formula; space group; system; functional; mean density of states in a window of roughly ±0.2 eV centred on EF [states/eV per atom]
tetragonal Hf5Cd4Al; P4/mmm; +1.5% (001) biaxial strain; mBEEF; 0.880
Ga2Al2N3P; Cm; -2% uniaxial strain along [001]; optB88-vdW; 0.018